a collision-limit estimate on ωB97M-V//PBE0-D3(BJ) run on the gas-phase reaction PH2Ph → PH2 + Ph (remark: not checked against measurements; a structure keeps a stray imaginary mode) finished: log10 of the upper limit to the high-pressure-limit rate constant (s⁻¹) at 200 °C = -20.5, log10 of the upper limit to the high-pressure-limit rate constant (s⁻¹) at 300 °C = -13.8, log10 of the upper limit to the high-pressure-limit rate constant (s⁻¹) at 400 °C = -9.0
r²SCAN ΔSCF run on wurtzite gallium nitride, Ge-on-Ga substitution, charge +1, atom: Ga with 4 N at 1.93 to 1.99 Å, 3.2 Å from the defect (remark: such values missed their lab check, which had only other elements) finished: binding-energy shift of the Ga 2p photoemission peak from its position in the defect-free material = 0.49 eV, initial-state Ga 2p binding-energy shift with respect to the pristine crystal = 0.49 eV, final-state contribution to the Ga 2p core-level shift relative to the perfect crystal = 0.00 eV
r²SCAN run on amorphous InGaZnO4 cooled from the melt at 270 K/ps, Ga atom (bonded to 4 O; 3.08 Å from the defect) at interstitial H (charge -1; as H on metal; nearest metals In at 1.8 Å, Zn at 2.1 Å, In at 2.8 Å, Ga at 3.1 Å and Zn at 3.3 Å) (remark: not checked against measurements; a learned potential made the glass; usually not the lowest form at this charge; includes a lasting rearrangement of the glass; without the cell's charged background, about 0.2 eV higher per unit of positive charge; with the core hole its sign may differ) finished: Ga 1s BE shift (initial state only) vs. mean Ga BE of the defect-free film = 0.07 eV, defect-induced initial-state shift in the Ga 1s binding energy of the same atom = -0.11 eV
optB88-vdW//rev-vdW-DF2 run on the reaction cyclo[CCCHCHCH]* → CCHCHCHC* on Al-terminated Al3Ti(110) (remark: not checked against measurements) finished: reaction energy relative to isolated adsorbed species, without coadsorbate interactions = 0.35 eV